hexagonal diamond Sn in P63/mmc | WC | density of states N(E) averaged over approximately E_F ± 0.2 eV 0.043 states/eV per atom
FePt2Ni in P4/mmm, -2.25% uniaxial strain along [001], other dimensions held | HSEsol | calculated band gap 0.00 eV